Computed values

## cubic MgAl$_{2}$Se$_{4}$ (magnesium aluminum selenide) (Fd$\bar{3}$m)
DFT-PBEsol results
hole effective mass m$_{h}$* harmonically averaged over directions: 0.618 m0
polycrystalline shear modulus in the Voigt-Reuss-Hill approximation: 27.50 GPa
E$_{VRH}$: 72.68 GPa
C$_{11}$: 85.97 GPa
C$_{12}$: 58.65 GPa

## trigonal ordered Sn$_{0.25}$Si$_{0.75}$ (P3m1), under biaxial strain of -1% in the (0001) plane
LAK results
E(ε) − E(0): 2.926 meV/atom
avg. in-plane stress (+ = tension): -1.934 GPa